Simulation summary

Q: What does PBE0-D3(BJ)/SMD//B3LYP-D4 give for aqueous HF/H3O⁺ etching of the Si-N bond of Si(NH2)2-NH within the Si(NH2)2NH(SiH2NH)3 ring (cluster representing silicon nitride) (3 additional explicit water molecules, 1 M preassociated etchant, alternative associative pathway, not the lowest path found) (remark: this method missed its lab check; the vibrations don't confirm a saddle; ωB97M-V's Si-N barriers are far below those from measured etch rates)?
A: The free energy of activation ΔG_act (25 °C, max. rise from reactants or any prior minimum) is 56.3 kJ/mol.

Task: estimate the r²SCAN-D4/SMD//B3LYP-D4 result for the rupture of the Si–N linkage upon HF2⁻ attack on SiF3–NHSi(NH2)3 (a molecular model of silicon nitride) in aqueous media (3 extra explicit H2O, [etchant] = 1 M, associative pathway) (remark: this method missed its lab check; another path, with a much lower barrier, may be taken instead; ωB97M-V's Si-N barriers are far below those from measured etch rates).
Answer: free energy of activation ΔG_act (25 °C, max. rise from reactants or any prior minimum) 38.2 kJ/mol and log10 of the reaction rate per bond in 1/s from the Eyring equation at 25 °C with 1 M etchant 6.1

Task: estimate the r²SCAN-D4/SMD//B3LYP-D4 result for HCl-induced Sn–O bond scission in SnF3-OSi(OH)3 (a cluster representing tin silicate) in water (1 M pre-complexed etchant, +3 explicit H2O, new metal-ligand bond forms first) (remark: this method missed its lab check; the metal has fewer neighbors than in many solids, so may react far more easily than its film; the metal may hold too few waters; ωB97M-V's barriers on metals are below measured ones; forms with a further bridge, which can be much lower, were left out).
Answer: free energy of activation ΔG_act (25 °C, max. rise from reactants or any prior minimum) 49.3 kJ/mol and log₁₀(k_TST/s⁻¹) per bond (25 °C, [preassociated etchant] = 1 M) 4.1

Q: What does LC-ωPBE-D3(BJ)/SMD//B3LYP-D4 give for the aqueous cleavage of the Si-Si bond of Si(OH)3-SiH2BH3⁻ (a cluster model of boron-doped silicon) by OH⁻ (3 further explicit waters, etchant at 1 mol/L, associative path) (remark: this method missed its lab check; continuum solvation is poor at so high a charge)?
A: The free energy of activation ΔG_act (25 °C, max. rise from reactants or any prior minimum) is 97.7 kJ/mol and the log10 of the reaction rate per bond in 1/s from the Eyring equation at 25 °C with 1 M etchant is -4.3.

Task: estimate the ωB97M-V/SMD//B3LYP-D4 result for hydrolysis of the Si–O bond in the SiO2 cluster model Si(OSiH3)F2-OSiH3 by H2O in aqueous solution (associative reaction in pure water with 4 more waters included explicitly) (remark: this method missed its lab check).
Answer: free energy of activation ΔG_act (25 °C, max. rise from reactants or any prior minimum) 45.3 kJ/mol and common logarithm of the transition-state theory (TST) rate per bond per second in pure water at 25 °C 4.9

Q: What does ωB97M-V/C-PCM//B3LYP-D4 give for the aqueous Si(SiH3)3-H + HF2⁻ reaction (Si-H cleavage, Si cluster model) (microsolvated with 1 extra H2O, 1 mol·L⁻¹ etchant, associative (via adduct)) (remark: this method missed its lab check; rough, as its top isn't a saddle; with so few waters the barrier may be far off)?
A: The free energy of activation ΔG_act (25 °C, max. rise from reactants or any prior minimum) is 93.8 kJ/mol and the log10 of the reaction rate per bond in 1/s from the Eyring equation at 25 °C with 1 M etchant is -3.6.

Task: estimate the ωB97M-V/SMD//B3LYP-D4 result for the oxidative attack of aqueous HO2⁻ on the Si–Ge bond of the Si(GeH3)(SiH3)(OH)–GeH3 cluster model of SiGe (extra explicit H2O: 3, etchant: 1 mol/L, reaction type: multistep oxidation) (remark: this method missed its lab check; ωB97M-V's barriers for Ge and SiGe are far above those from measured etch rates).
Answer: free energy of activation ΔG_act (25 °C, max. rise from reactants or any prior minimum) 32.1 kJ/mol, log10 of the reaction rate per bond in 1/s from the Eyring equation at 25 °C with 1 M etchant 7.2 and log10 of the dilute-limit bimolecular TST rate constant per bond in M⁻¹ s⁻¹ at 25 °C 9.6

Task: estimate the ωB97M-V/C-PCM//B3LYP-D4 result for the attack of two HF molecules in water that cleaves the W–O bond of WO2(OH)-OWO2OH (a molecular model of WO3) (1 M pre-complexed etchant, +3 explicit H2O, new metal-ligand bond forms first) (remark: this method missed its lab check; the metal has fewer neighbors than in many solids, so may react far more easily than its film; the metal may hold too few waters; ωB97M-V's barriers on metals are below measured ones; forms with a further bridge, which can be much lower, were left out).
Answer: free energy of activation ΔG_act (25 °C, max. rise from reactants or any prior minimum) 65.2 kJ/mol and log₁₀(k_TST/s⁻¹) per bond (25 °C, [preassociated etchant] = 1 M) 1.4

Task: estimate the DLPNO-CCSD(T)/CBS//B3LYP-D4 plus ωB97M-V/SMD solvation result for the wet-etch step in which HF in water breaks the Si-O bond of the SiO2 cluster model SiF3-OSi(OH)3 (microsolvated with 1 extra H2O, 1 mol·L⁻¹ etchant, associative (via adduct)) (remark: this method missed its lab check; rough, as its top isn't a saddle).
Answer: free energy of activation ΔG_act (25 °C, max. rise from reactants or any prior minimum) 43.2 kJ/mol and log10 of the reaction rate per bond in 1/s from the Eyring equation at 25 °C with 1 M etchant 5.2

Q: What does ωB97M-V/SMD//B3LYP-D4 give for the aqueous cleavage of the Ti-N bond of Ti(OH)3-NHTi(OH)3 (a cluster model of the oxidised surface of a nitride of Ti) by HO2⁻ (keeping its O-O bond) (3 further explicit waters, etchant at 1 mol/L, an alternative to the lowest path found, a path on which the metal first binds the new group) (remark: this method missed its lab check; the metal has fewer neighbors than in many solids, so may react far more easily than its film; the metal may hold too few waters; ωB97M-V's barriers on metals are below measured ones; forms with a further bridge, which can be much lower, were left out)?
A: The free energy of activation ΔG_act (25 °C, max. rise from reactants or any prior minimum) is 24.7 kJ/mol.

Task: estimate the ωB97M-V/C-PCM//B3LYP-D4 result for HF-induced Zr–O bond scission in Zr(OSiH3)2(OH)-OSiH3 (a cluster representing zirconium silicate) in water (extra explicit waters: 3, etchant: 1 M, path: new group binds to the metal first) (remark: this method missed its lab check; the metal has fewer neighbors than in many solids, so may react far more easily than its film; the metal may hold too few waters; ωB97M-V's barriers on metals are below measured ones; forms with a further bridge, which can be much lower, were left out).
Answer: free energy of activation ΔG_act (25 °C, max. rise from reactants or any prior minimum) 70.1 kJ/mol and log10 of the reaction rate per bond in 1/s from the Eyring equation at 25 °C with 1 M etchant 0.5

Task: estimate the LC-ωPBE-D3(BJ)/SMD//B3LYP-D4 result for Ti-O bond scission by aqueous OH⁻ in Ti(OH)3-OSi(OH)3 (a model cluster for Ti silicate) (extra explicit H2O: 3, etchant: 1 mol/L, reaction type: hydrolysis) (remark: this method missed its lab check; the vibrations don't confirm a saddle; the metal has fewer neighbors than in many solids, so may react far more easily than its film; the metal may hold too few waters; ωB97M-V's barriers on metals are below measured ones; forms with a further bridge, which can be much lower, were left out).
Answer: free energy of activation ΔG_act (25 °C, max. rise from reactants or any prior minimum) 34.3 kJ/mol and log10 of the reaction rate per bond in 1/s from the Eyring equation at 25 °C with 1 M etchant 6.8

Q: What does LC-ωPBE-D3(BJ)/SMD//B3LYP-D4 give for HF attack on the germanium model cluster Ge(GeH3)(OH)2-GeH3 with Ge–Ge bond rupture in aqueous solution (1 extra explicit H2O, 1 M etchant, direct path, no adduct) (remark: this method missed its lab check; ωB97M-V's barriers for Ge and SiGe are far above those from measured etch rates)?
A: The free energy of activation ΔG_act (25 °C, max. rise from reactants or any prior minimum) is 197.9 kJ/mol and the log10 of the reaction rate per bond in 1/s from the Eyring equation at 25 °C with 1 M etchant is -21.9.

Task: estimate the ωB97M-V/SMD//B3LYP-D4 result for Si–Si bond cleavage by aqueous NH2O⁻ at the (100)-like Si(OH)F-Si edge site of the H-terminated Si10 cage cluster (3 extra explicit H2O, [etchant] = 1 M, associative pathway) (remark: this method missed its lab check).
Answer: free energy of activation ΔG_act (25 °C, max. rise from reactants or any prior minimum) 23.1 kJ/mol and log10 of the reaction rate per bond in 1/s from the Eyring equation at 25 °C with 1 M etchant 8.8

Q: What does ωB97M-V/SMD//B3LYP-D4 give for the reaction of NbO(OH)2-NHNbO(OH)2 (a model cluster for the oxidized niobium nitride surface) with H2O2 in water that breaks the Nb–N bond without O–O cleavage (extra explicit waters: 3, etchant: 1 M, path: new group binds to the metal first) (remark: this method missed its lab check; the metal has fewer neighbors than in many solids, so may react far more easily than its film; the metal may hold too few waters; ωB97M-V's barriers on metals are below measured ones; forms with a further bridge, which can be much lower, were left out)?
A: The free energy of activation ΔG_act (25 °C, max. rise from reactants or any prior minimum) is 7.5 kJ/mol and the log10 of the reaction rate per bond in 1/s from the Eyring equation at 25 °C with 1 M etchant is 11.5.

Q: What does PBE0-D3(BJ)/SMD//B3LYP-D4 give for H3O⁺-mediated Si–O bond hydrolysis in Si(CH3)F2–OSiH3 (low-k SiCOH cluster model) in aqueous solution (3 additional explicit H₂O, etchant at 1 mol L⁻¹, alternative pathway (associative) rather than the lowest found) (remark: this method missed its lab check; probably too high, as the hydronium must stay beside the bond)?
A: The free energy of activation ΔG_act (25 °C, max. rise from reactants or any prior minimum) is 95.9 kJ/mol.